Crystal; Space group; Case; Theory; Remark; Result
SiClI3* → SiClI2* + I* on the Ni/Si-terminated NiSi(010) surface (lattice parameters b < a < c); -; -; harmonic transition-state theory on optB88-vdW//rev-vdW-DF2; "the same calculation in rev-vdW-DF2 missed its lab check on barriers; it probably has a faster way to split; no saddle, as the path falls straight to the products; a reactant or product has no intact minimum"; log10 of the backward rate constant in site⁻¹ s⁻¹ at 300 °C and unit coverages 3.8
amorphous In-Ga-Zn oxide (In:Ga:Zn = 1:2:1); -; "Ga atom (neighbours O at 1.82, 1.89 and 1.94 Å; H at 1.60 Å; nearest metal Zn at 3.19 Å; 1.6 Å from the defect) at an O vacancy holding one H (charge -1; as H on metal; the missing O was bonded to 1 In, 1 Ga and 1 Zn; nearest metals Ga at 1.8 Å, Zn at 2.1 Å, In at 2.6 Å, Zn at 3.0 Å and Ga at 3.2 Å)"; r2SCAN meta-GGA; "not checked against measurements; a learned potential made the glass; it may ionize in a larger cell; metals trap two of the electrons, and in HSE06 such forms are almost never as stable as charge +1; without the cell's charged background, about 0.2 eV higher per unit of positive charge; with the core hole its sign may differ"; "initial-state Ga 1s core-level binding energy shift relative to the Ga average in the defect-free film 0.49 eV; initial-state Ga 1s core-level binding energy shift relative to the same atom in the defect-free structure 0.32 eV"
amorphous In-Ga-Zn oxide (In:Ga:Zn = 5:1:3); -; "Zn atom (neighbours O at 1.99, 2.03, 2.04 and 2.21 Å; H at 1.66 Å; nearest metal In at 2.99 Å; 1.66 Å from the defect) at an O vacancy holding one H (charge -1; as H on metal; the missing O was bonded to 3 In and 1 Zn; nearest metals In at 1.6 Å, In at 2.0 Å, Zn at 2.1 Å, In at 2.7 Å and In at 3.4 Å)"; r2SCAN ΔSCF; "not checked against measurements; a learned potential made the glass; it may ionize in a larger cell; metals trap two of the electrons, and in HSE06 such forms are almost never as stable as charge +1; without the cell's charged background, about 0.2 eV higher per unit of positive charge"; Zn 2p binding energy relative to the average for zinc in the defect-free film -0.27 eV
MoSSe homobilayer with atomic sequence Se-Mo-S-S-Mo-Se from the bottom, on the sliding pathway from AbA BcB to AbA CaC; -; under -4% biaxial strain, stacking listed bottom to top, anions in uppercase; DFT-LDA; the same calculation in r2SCAN+rVV10 missed its lab check; shear domain wall width (Frenkel-Kontorova model) 4.01 nm
pre-reaction complex of the gas-phase ligand exchange CuI + SiH(CH3)3 → CuH + SiI(CH3)3; -; spin singlet; PW6B95-D3(BJ)//ωB97X-D3(BJ); not checked against measurements; H(298 K) − ΣH(free reactants, 298 K) -99.7 kJ/mol
B4 ZnO; -; complex formed by an In substitutional on Zn and a H interstitial, net spin moment: 1 μB for charge +1, 0 μB for charge 0, metastable defect configuration for charge +1; HISS; "one charge is never the lowest (negative U); the pair isn't bound at some charges"; "total mass-weighted distortion ΔQ (+1/0) 2.79 amu^½ Å; max. atomic displacement, +1/0 0.32 Å"
o-HfO2; Pca21; complex formed by an Al substitutional on Hf and a Ti substitutional on Hf, lowest-energy configuration for each charge state; r2SCAN meta-GGA; "the pair may not be bound; its two charges lie on unlike sites or axes; not checked against measurements"; "(1-/2-) charge transition level above the VBM 3.57 eV; rate of change with pressure of ET − EV for the (-1/-2) level 28 meV/GPa; rate of change with pressure of EC − ET for the (-1/-2) level -17 meV/GPa"
gas-phase ion-pair formation e⁻ + Ti(NMe2) → Ti⁻ + NMe2⁺ (rearranged) + e⁻; -; -; r2SCAN-D4//ωB97X-D3(BJ); "not checked against measurements; a ground state's spin is unsure"; 0 K thermochemical threshold energy 8.63 eV
hydroxylated rutile SnO2(110), with 4.7 terminal OH and 4.7 bridging OH per nm²; -; "N atom (in H3N2; bonded to 2 H and N; accepting an H bond from O, donating an H bond to O) of the adsorbed product of the step OH* + N2H4 → NHNH2* + H2O, coverage 0.78 per nm²"; r2SCAN+rVV10; the product may have lower forms; "d_min(N–H) 1.02 Å; longest N–H bond length 1.03 Å; d_N-N 1.45 Å; H-bond distance as acceptor, measured to the H on the donor O 1.46 Å; H···O distance of the donated hydrogen bond 1.99 Å; height z (z = 0 at the top heavy atom of the adsorbate-free surface) 0.8 Å"
beta-Ga2O3; -; complex formed by a Be substitutional on Ga and a Si substitutional on Ga, charge 0, at a 4-fold site of Ga, C1 symmetry, local vibrational mode: the 2nd highest of 4; r2SCAN meta-GGA; -; "normalized kinetic energy distribution (KED) weight in the mode for a neighboring O atom 1.65 Å away from the defect's Si 0.37; KE(defect Si)/KE(mode) 0.34; normalized kinetic energy distribution (KED) weight in the mode for a neighboring O atom 1.67 Å away from the defect's Si 0.10; normalized kinetic energy distribution (KED) weight in the mode for a neighboring O atom 1.64 Å away from the defect's Si 0.03"
bilayer of BiTeCl (Te-Bi-Cl from the bottom) on BiTeCl (Cl-Bi-Te from the bottom) with its upper layer shifted 1/6 of the cell's long diagonal from AcB BaC stacking; -; sites lettered from the bottom, anions in capitals, AcB CbA is at 1/3; r2SCAN+rVV10; not checked against measurements; "ΔE relative to AcB CbA stacking 55.52 meV per unit cell; van der Waals gap (distance between facing atomic planes) 3.817 Å"
F-terminated amorphous Al2O3 (7.2 F nm⁻²); -; "surface Al atom (bonded to F and 3 O; 1.6 Å below the adsorbate-free surface's top heavy atom) beside intact adsorbed AlMe2(OiPr), 0.90 nm⁻² coverage"; PBEsol ΔSCF on r2SCAN+rVV10 geometries; "its lab check passed, but had no case like this; one small patch, and a learned potential made the glass; the surface is metastable, as it has a lower form; a bond of the surface opens"; Al 2p3/2 relative binding energy (substrate line set to zero) -0.11 eV
Ti5Si3; P63/mcm; Ca migration by the vacancy mechanism, on Ti's site, paired with a vacancy of Ti; r2SCAN meta-GGA; -; "magnetic moment of Ca at the transition state 0 Bohr magnetons; relaxation volume at the saddle point 14.4 Å^3; closest Ca-Si contact in the saddle-point configuration 2.69 Å; closest Ca-Ti contact in the saddle-point configuration 3.06 Å"
bare (110)-oriented RuAl surface; -; ordered monolayer of the carboxylic acid C12H24O3 (R-COOH → RCOO* + ½ H2, R = 11-hydroxyundecyl), areal density 3.19 nm⁻², 2-molecule supercell; optB88-vdW on rev-vdW-DF2 geometries; "not checked against measurements; r2SCAN+rVV10's magnetism here may be an artefact"; ΔE_rxn per molecule (vs uncoated surface + gas, negative if favourable) -2.64 eV
HfO2/SiO2 on strained Si0.75Ge0.25(001) lattice-matched in plane to Si; -; "Si atom (bonded to 2 H at 1.48 to 1.49 Å, 1 O at 1.64 Å and 1 Ge at 2.39 Å; bonded to the added H; 0.1 Å into the amorphous SiO2 from the Si0.75Ge0.25/SiO2 interface at the channel's lower face) at interstitial H (charge +1; 1.4 Å into the amorphous SiO2 from the Si0.75Ge0.25/SiO2 interface at the channel's lower face) in a stack"; HSE06 ΔSCF; "atoms' shifts narrowly missed their lab check; one small model of the interface; the alloy is an ordered stand-in; not converged with the cell's size; the frozen core made Si's shifts 12% too large in test molecules; includes this model's interface dipole"; shift in the silicon 2p core-electron binding energy from its mean inside the pristine Si0.75Ge0.25 1.51 eV
AlF3 in the amorphous phase; -; ligand transfer F* + AlH(CH3)2 → H* + AlF(CH3)2, which hands H to a top Al atom (originally bonded to 5 F), lateral cell area of 1.39 nm²; transition-state theory on HSE06-D3(BJ)//r2SCAN+rVV10; "r2SCAN+rVV10 missed its lab check on barriers; a higher saddle may lie on the way; one site of one small amorphous model; the barrier may be largely the molecule's release from another site; the products lie above the transition state"; "log10 of the rate constant (s⁻¹) from the adsorbed state at 150 °C 1.6; log10 of the rate constant (s⁻¹) from the adsorbed state at 250 °C 3.8; log10 of the rate constant (s⁻¹) from the adsorbed state at 350 °C 5.3"
RhSi; Pnma; Cl trapped at a vacancy of Si, Cl next to 6 Rh and 2 Si, including the vacancy's formation, Cl taken from Cl2 gas, removed Si referred to the pure element; r2SCAN meta-GGA; not checked against measurements; "heat of solution without zero-point correction 2.93 eV; dissolution energy including zero-point vibrational energy 2.95 eV"
rutile TiO2; P42/mnm; Co on Ti's site, charge -1, spin 2, about D2h symmetry, nucleus: O with 3 Ti at 1.94 to 1.99 Å, 4.5 Å from the atom with the most spin, mean of 2 alike; HSE06 hybrid DFT; the ground state is unsure; "smallest-magnitude principal value of the ¹⁷O hyperfine tensor -0.14 MHz; ¹⁷O A-tensor eigenvalue of intermediate magnitude -0.21 MHz; ¹⁷O principal hyperfine coupling constant (largest in magnitude) -0.85 MHz; core spin-polarisation contribution to A_iso(¹⁷O) 0.07 MHz"
F-43m BAs with [Si_As] = 1.1×10²¹ cm⁻³ (3.12% of As sites); -; regularly spaced neutral dopants, constrained to the pristine r2SCAN cell, no SO coupling; r2SCAN meta-GGA; not checked against measurements; "E_VBM − EF (pristine host, rigid bands, equal hole concentration) 0.391 eV; N(EF) of the undoped host with rigid bands at the same hole concentration 4.7e+21 per eV per cm³"
MoC; P-6m2; Mg impurity, element-rich limits at μi = μi(pure element) or where a vacancy formation energy reaches zero, other compounds neglected; r2SCAN meta-GGA; this method missed its lab check; "equilibrium activation energy Q for diffusion via Mo vacancies in the Mo-rich limit, measured from its lowest-energy site 8.39 eV; C-rich equilibrium activation enthalpy of diffusion via V_Mo, with its most stable site as the zero of energy 7.96 eV"
the gas-phase ion-pair formation e⁻ + Ni(CO)3(OH2) → Ni(CO)2(OH2)⁻ (as loosely held pieces) + CO⁺ + e⁻; -; -; CCSD(T)//ωB97X-D3(BJ); "not checked against measurements; some of this molecule's thresholds have a large triples correction; spin-contaminated"; 0 K thermochemical threshold energy 15.00 eV
wurtzite GaN; -; complex formed by a Mn substitutional on Ga and a native N interstitial, lowest-energy configuration for each charge state; HSE06 hybrid DFT; not checked against measurements; "(0/-1) charge transition level above the VBM at -1.5% hydrostatic volume change 2.368 eV; (0/-1) charge transition level above the VBM at +1.5% hydrostatic volume change 2.387 eV; Fermi level above EV at which the stable charge state changes between 0 and -1, with -2% biaxial strain in the (001) plane 2.276 eV; Fermi level above EV at which the stable charge state changes between 0 and -1, with +2% biaxial strain in the (001) plane 2.366 eV; ε(0/-1) − E_VBM for the lowest-energy orientation under [100] uniaxial stress at -1% strain 2.385 eV; ε(0/-1) − E_VBM for the lowest-energy orientation under [100] uniaxial stress at +1% strain 2.374 eV"
(100) surface of HfF4; -; ligand transfer F* + AlCl2(CH3) → Cl* + AlFCl(CH3), which hands Cl to a top Hf atom (originally bonded to 6 F), lateral cell area of 1.52 nm²; RPBE//r2SCAN+rVV10; r2SCAN+rVV10 missed its lab check on barriers; "Ea from the initial state of the path 0.28 eV; ETS − E_separated reactants 0.01 eV; reverse activation barrier relative to the adsorbed products 0.09 eV; overall activation energy with desorption included, taken as the largest climb from any state to a later one 0.40 eV"
Co_2 on clean monoclinic ZrO2(-111); -; lowest-energy structure found, unreacted with the surface; rev-vdW-DF2; the same calculation in r2SCAN+rVV10 missed its lab check; "excess energy per atom relative to the bulk metal 2.45 eV; Eb/n relative to isolated gas-phase atoms (positive = bound) 2.72 eV"